First-principles data

* Mo2NbReS8, isolated sheet: r²SCAN calculated bandgap 1.69 eV
* HfZrSe4 (C2/m), sheet, 2 layers: r²SCAN+rVV10 hole conductivity effective mass (directional harmonic mean) 0.199 mₑ
* LiSn2As2, (11-20) film, about 8 Å thick: PBEsol cell parameter a 6.900 Å, b 8.615 Å, mean distance to the closest neighbouring atom 2.664 Å, distance between the outermost atomic planes 6.086 Å
* ordered WSe0.25Te1.75 (Pm): PET-MAD-S 1.6 (machine-learned potential) (remark: doubtful: it includes the strain energy of another functional's geometry) ΔH_f -0.13 eV/atom
* CdHgSeTe (P3m1), neutral point defect Hg_Cd, pure-element reservoirs, 36-atom supercell: PET-OMat-S (machine-learned potential) ΔE_f 0.68 eV
* Ga3P2As (I-4m2), neutral point defect V_As, pure-element reservoirs, 30-atom supercell: rSCAN (remark: doubtful: it includes the strain energy of another functional's geometry) ΔE_f 3.10 eV
* Fe2Co3Al (P4/mmm): PBE (remark: without LO-TO splitting) highest phonon wavenumber at q = 0 (without LO–TO splitting) 345 cm⁻¹
* lanthanum silver oxysulfide (P4/nmm), (1 0 0) slab, 16.4 Å thick film: PBE+D3(BJ) (remark: doubtful: it includes the strain energy of another functional's geometry) surface energy 1.13 J/m^2
* CdHfCl6 (R3), isolated sheet, 2L: PBE (remark: doubtful: the reference from which the result counts may be unsound) IP 8.03 eV
* Mg2AsI (R3m), neutral point defect V_Mg (4-fold site), pure-element reservoirs, 28-atom supercell: LAK (remark: doubtful: it includes the strain energy of another functional's geometry) ΔE_f 1.30 eV
* hafnia (Pbca), (0 0 1) slab, 15.2 Å thick film: PBE0@PBE electron affinity χ 2.52 eV [experiment: HfO2 (phase not stated): electron affinity 2.7 eV]
* ZrWMo2Si4 (Pmm2), point defect Ta_W, substitution level 1/4: optB88-vdW (remark: doubtful: it includes the strain energy of another functional's geometry) substitution energy E_sub -0.43 eV
* diamond (carbon), (1 1 1) slab, d_slab = 10.3 Å, hydrogen termination: PBE0@PBE calculated bandgap 4.08 eV [experiment: bulk C (diamond, Fd-3m): band gap 5.5 eV (298 K)]
* rocksalt strontium sulfide, (1 1 0) slab, 12.9 Å thick film: PBE0@PBE IP 5.24 eV
* SnGe7SSe5Te2 (Pm): rev-vdW-DF2 ΔH_f -0.23 eV/atom
* MgSc2GeO6 (P21/c), point defect F_O (site 1 of 3), substitution level 1/24: r²SCAN cell parameter a 5.049 Å, b 5.328 Å, c 9.134 Å, mean distance between the dopant and its 4 nearest neighbours 2.204 Å, relative variation of the volume per atom 2.044 %
* NiCuZn2 (Pmmm), (1 1 0) slab, 8.4 Å thick film: PBEsol mean distance to the closest neighbouring atom 2.490 Å, slab thickness d between the centres of the outermost atoms 6.553 Å, minimum atomic pair distance r_min 2.438 Å
* ThB2C (R-3m), point defect N_B, substitution level 1/12: SevenNet-l3i5 (machine-learned potential) substitution energy E_sub 1.08 eV
* ordered Ti0.5Zr0.5O2 (P21/c): LDA average volume per atom 11.2 Å3/atom
* La4Y2O9 (C2/m): PBE ΔH_f -3.43 eV/atom
* cubic potassium antimonide, neutral point defect V_K (next to 8 K), in the potassium-rich limit, using a cell of 32 atoms: PBE (remark: doubtful: it includes the strain energy of another functional's geometry) ΔE_f 0.45 eV
* Ag3ClBr2 (P-3m1), point defect Mg_Ag (next to 3 Br and 3 Cl), substitution level 1/12: PBE+D4 (remark: doubtful: it includes the strain energy of another functional's geometry) substitution energy E_sub -1.73 eV
* In3GaSbBi3 (Pmm2), point defect Sn_In (site 2 of 3), x_Sn = 16.7%: rev-vdW-DF2 density of states N(E) averaged over approximately E_F ± 0.4 eV 0.348 states/eV per atom
* ordered W0.25Mo0.75Te2 (Pmm2), neutral point defect Mo_Te (site 3 of 4), 24-atom supercell: PBE net spin magnetisation per cell 0.060 Bohr magnetons, maximum spin magnetic moment on a single atom 0.036 Bohr magnetons